Simulation summary

B on C's site in 4H-SiC in P63mc (4H polytype, quasi-cubic (k) C site, charge -1, no free-carrier scattering, 1e20 defects/cm³) was studied in r2SCAN + T-matrix and Boltzmann transport (remark: this method missed its lab check on dopants that give free carriers; the defect's scattering is probably a little low; the change in the bonds probably reaches beyond the atoms calculated), where its mean phonon-defect scattering rate (2 THz) equals 0.011 ns⁻¹, its mean phonon-defect scattering rate (3 THz) equals 0.052 ns⁻¹, its mean phonon-defect scattering rate (4 THz) equals 0.17 ns⁻¹, its mean phonon-defect scattering rate (6 THz) equals 0.97 ns⁻¹, its mean phonon-defect scattering rate (8 THz) equals 6.8 ns⁻¹ and its mean phonon-defect scattering rate (12 THz) equals 17 ns⁻¹.